Formula  Symmetry  Case  Theory  Calculated direct band gap [eV]
SnHfO4  Cmmm, No. 65  +1.2% [100] uniaxial strain  HSE06@PBE  4.094